clean Ru(0001), reaction CHO2* → H* + CO2 at a full inhibitor layer of HCOOH (bound by HCOOH → CHO2* + ½ H2; 7.6 per nm²), 1.57 nm² supercell / r2SCAN+rVV10 / dTS(C–H) of the bond cleaved in the reaction 1.67 Å / O-Ru interatomic distance at the TS geometry (shorter of two bonds broken in the reaction) 2.10 Å / oxygen–ruthenium distance in the transition state for the longer of the two such bonds broken in the reaction 2.11 Å / TS imaginary frequency (lower bound) 523 cm^-1 / zero-point energy (ZPE) correction to the activation barrier -0.18 eV